cubic C1 Mg1 Zn1 (P-43m, No. 215)
functional: r2SCAN0
remark: doubtful: it includes the strain energy of another functional's geometry
ΔE vs. F-43m order: 60.92 meV atom⁻¹

monoclinic B2 Ba2 Mn1 O6 (C2/m, No. 12), ferromagnetic configuration
functional: r2SCAN
largest local magnetic moment (spin contribution): 4.555 μB

tetragonal As4 Ge1 Pb1 Zn2 (I-42m, No. 121)
functional: r2SCAN
V/N: 24.5 A^3/atom

tetragonal Co1 Ta2 W2 (I4/mmm, No. 139), fixed Ta<sub>2</sub>W<sub>2</sub>Ru cell
functional: PBEsol+DMFT
largest long-lived d-shell local moment in the paramagnetic state: 0.851 μB
maximum short-time (τ = 0) d-shell moment: 1.618 μB
quasiparticle mass enhancement: 1.813